| Formula | Symmetry | System | Method | Remark | Result | measured |
|---|---|---|---|---|---|---|
| CaMg6Zn6 | P6/mmm | Pb replacing Mg (15-fold site), sublattice concentration 1/18 | r²SCAN+SOC | - | density of states within about 0.4 eV of the Fermi level 0.309 states/eV per atom | - |
| niobium monosulfide | P-6m2 | Se replacing S, 12.5% Se substitution | GFN1-xTB (tight binding) | doubtful: the cells may differ in a second way, such as a distortion that only some of them made, so their differences needn't come from the stated change | density of states within about 0.4 eV of the Fermi level 1.699 states/eV per atom | - |
| Hf4ZrSe10 | C2/m | ultrathin sheet, number of layers: 2 | TM | - | ionization energy 5.63 eV | - |
| Zr2Ge | - | (100) film, about 8 Å thick, with Sb for the outermost Ge | HSE06 hybrid DFT | - | density of states within about 0.2 eV of the Fermi level 0.789 states/eV per atom | - |
| TiV6Mn2 | C2/m | - | DFT (PBEsol) | - | elastic Debye temperature 437.8 K | - |
| Pb4ZnCdSn2Te8 | I4/mmm | - | HSE06 hybrid DFT | doubtful | density of states within about 0.4 eV of the Fermi level 0.174 states/eV per atom | - |
| cadmium telluride | - | - | r2SCAN meta-GGA | - | hole mass (harmonic mean over directions) 0.206 m_e; highest zone-centre vibration of the computed cell 143.7 cm⁻¹ | hole mass = 0.66 m_e (zincblende, 77 K) |
| AgFeI4 | I-4 | Se replacing I, 25% Se substitution | PBEsol+SOC | not the ground state | net spin moment of the cell 3.934 μB; largest spin moment on one atom 3.074 μB; largest orbital moment on one atom, in size 0.140 μB | - |
| ZrTiMoCu | F-43m | Cr replacing Ti, sublattice concentration 1/8 | DFT (PBEsol) | - | density of states within about 0.4 eV of the Fermi level 0.802 states/eV per atom; spin polarisation near the Fermi level 4.97 %; largest spin moment on one atom 1.795 μB | - |
| CaRhN | P4/mmm | - | PET-MAD-S 1.6 (machine-learned potential) | - | lowest optical phonon at the zone centre (negative if imaginary) 157.5 cm⁻¹ | - |
| AuCuIn2Sn4 | P3m1 | neutral In antisite on the Sn site (next to 3 Cu), 32 atoms/cell | DFT (PBEsol) | - | density of states within about 0.4 eV of the Fermi level 0.455 states/eV per atom | - |
| Si5C3 | I-42m | - | DFT-LDA | - | theoretical gap between filled and empty levels 0.186 eV | - |
| SrZnBiSb | C2/m | neutral Zn vacancy, 32-atom cell, from the pure elements | SevenNet-0 (machine-learned potential) | - | defect formation energy -0.04 eV | - |
| Cu7Zn2 | - | (10-10)-cut slab, ca. 12 Å thick, outermost copper exchanged for nickel | DFT (PBEsol) | - | work function 4.78 eV | - |
| Pt6AuIn | P4/mmm | - | DFT (PBEsol) | - | density of states within about 0.4 eV of the Fermi level 0.854 states/eV per atom | - |
| Rh2NiGa3 | P4/mmm | neutral vacancy on the Ni sublattice, 24-atom cell, μ_i = μ_i(pure element) | HSE06 hybrid DFT | doubtful: it includes the strain energy of another functional's geometry | defect formation energy 0.52 eV | - |